Computed values

1. Pt3Au2Cu (space group C2/m): EAM (force field) minimum optical phonon frequency ω_min at the Γ point (imaginary modes negative) 64.16 cm^-1